Calculated properties

Ta6O in C2/m, at 20 GPa by PBEsol => lowest optical phonon at the zone centre (negative if imaginary) 99.14 cm⁻¹
TaW3 in Cmcm by MACE-MPA-0 (machine-learned potential) => lowest optical phonon at the zone centre (negative if imaginary) 132.7 cm⁻¹
Mn2V in I4/mmm by PBEsol => lowest optical phonon at the zone centre (negative if imaginary) 183.6 cm⁻¹
MoTaW2 in Immm, at 16 gigapascals by HISS => lowest optical phonon at the zone centre (negative if imaginary) 171.7 cm⁻¹
Sc2GeSe in R-3m, +3.38% shear strain between [0001] and [1-100] by LDA => lowest optical phonon at the zone centre (negative if imaginary) 154.9 cm⁻¹
AlKO4Si in I-4 by PBEsol => lowest optical phonon at the zone centre (negative if imaginary) 81.79 cm⁻¹, mean electronic relative permittivity 2.372, long-wavelength refractive index (mean over directions) 1.540, birefringence (extraordinary less ordinary index) -0.004; vs observed: AlKO4Si (kalsilite, P63): refractive index = 1.54 (at 589 nm, single listed value), size of the birefringence = 0.005 (at 589 nm)
Hf2Ge in I4/mcm by PET-OMAD-S (machine-learned potential) => lowest optical phonon at the zone centre (negative if imaginary) 80.86 cm⁻¹
Cd3HgZn2Te6 in P3m1, at 1 GPa by PET-OMat-S (machine-learned potential) => lowest optical phonon at the zone centre (negative if imaginary) 16.65 cm⁻¹
AuK4RbSb2 in R-3m by HSE06 => lowest optical phonon at the zone centre (negative if imaginary) 37.06 cm⁻¹
Al5In2P3Sb4 in R3m by r2SCAN => lowest optical phonon at the zone centre (negative if imaginary) 26.83 cm⁻¹
CTiV in Cm by PET-OMAD-S (machine-learned potential) => lowest optical phonon at the zone centre (negative if imaginary) 167.9 cm⁻¹
Ti4PtZn in P4/mmm by PET-OMat-S (machine-learned potential) => lowest optical phonon at the zone centre (negative if imaginary) 95.21 cm⁻¹
N2PdY2 in I4/mmm by PBEsol => lowest optical phonon at the zone centre (negative if imaginary) 128.9 cm⁻¹
CuInSe4Si in I-4 by r2SCAN => lowest optical phonon at the zone centre (negative if imaginary) 62.77 cm⁻¹, mean lattice thermal conductivity at 300 K 4.946 W/(m K), lattice thermal conductivity across the c axis at 300 K 4.375 W/(m K), lattice thermal conductivity along the c axis at 300 K 6.086 W/(m K), mean lattice thermal conductivity at 300 K with a single isotope of each element 4.995 W/(m K)
Hf3SSeTe4 in P3m1 by r²SCAN+rVV10 => lowest optical phonon at the zone centre (negative if imaginary) 16.64 cm⁻¹
AgBi2O6Ru in R3 by PBEsol => lowest optical phonon at the zone centre (negative if imaginary) 33.16 cm⁻¹
Cl4In2RbTl in P2/m, +3.6% (010) biaxial strain, out-of-plane dimension fixed by PBEsol => lowest optical phonon at the zone centre (negative if imaginary) -55.10 cm⁻¹, mean electronic relative permittivity 3.984, long-wavelength refractive index (mean over directions) 1.996
Pd3SeS5 in R3 by rVV10 => lowest optical phonon at the zone centre (negative if imaginary) 123.2 cm⁻¹
C4VW3 in Pmm2 by PBEsol => lowest optical phonon at the zone centre (negative if imaginary) 162.4 cm⁻¹, electron-phonon coupling constant λ 0.377, electrons' mean free path at 300 K 6.703 nm
AlTa in Cmcm by HSE06 => lowest optical phonon at the zone centre (negative if imaginary) 58.77 cm⁻¹
Al3CoRu2 in P4/mmm by HSE06 => lowest optical phonon at the zone centre (negative if imaginary) 129.7 cm⁻¹
SSe3Zn4 in P-43m, at 6 gigapascals by PBEsol => lowest optical phonon at the zone centre (negative if imaginary) 62.31 cm⁻¹, mean lattice thermal conductivity at 300 K 15.56 W/(m K), mean lattice thermal conductivity at 300 K with a single isotope of each element 16.28 W/(m K)
lithium hexafluoroarsenate in Fm-3m by r2SCAN => lowest optical phonon at the zone centre (negative if imaginary) -59.71 cm⁻¹, mean electronic relative permittivity 1.854, long-wavelength refractive index (mean over directions) 1.362, birefringence (extraordinary less ordinary index) 0.000
Ga2Sc2AlN5 in R3m by PBEsol => lowest optical phonon at the zone centre (negative if imaginary) 101.0 cm⁻¹, mean electronic relative permittivity 9.097, long-wavelength refractive index (mean over directions) 3.016
Br3Hg2I in Cm, at 0.5 gigapascals by BEEF-vdW => lowest optical phonon at the zone centre (negative if imaginary) 13.92 cm⁻¹
Zr3C2 in P-3m1 by PBEsol => lowest optical phonon at the zone centre (negative if imaginary) 124.6 cm⁻¹, resistivity from phonons at 300 K (in the basal plane) 23.46 μΩ cm, resistivity from phonons at 300 K (along c) 63.29 μΩ cm, electron-phonon coupling constant λ 0.387, electrons' mean free path at 300 K 7.292 nm
fluorite-type nickel disilicide, [110]–[001] shear strain: +6.75% by GFN1-xTB (tight binding) => lowest optical phonon at the zone centre (negative if imaginary) 146.3 cm⁻¹
EuRhSi in P4/nmm by HSE06 (remark: doubtful: it relaxed to a cell whose proportions differ from the given one's by over 8%) => lowest optical phonon at the zone centre (negative if imaginary) 76.15 cm⁻¹
MgZn3Te4 in P-43m, +3% biaxial strain in the (110) plane by PBEsol => lowest optical phonon at the zone centre (negative if imaginary) 54.28 cm⁻¹
BaO6Se2Sr in R-3, +1.5% [1-100] uniaxial strain, lateral dimensions fixed by PBEsol => lowest optical phonon at the zone centre (negative if imaginary) 72.97 cm⁻¹, mean electronic relative permittivity 3.279, long-wavelength refractive index (mean over directions) 1.811
NiTi2W in Fm-3m, +1.5% [001] uniaxial strain, lateral dimensions fixed by EAM (force field) => lowest optical phonon at the zone centre (negative if imaginary) 170.0 cm⁻¹
Fe2CuAl3 in P4/mmm by r2SCAN (remark: doubtful: the run may have ended in a false, metastable or unconverged electronic or spin state) => lowest optical phonon at the zone centre (negative if imaginary) -673.0 cm⁻¹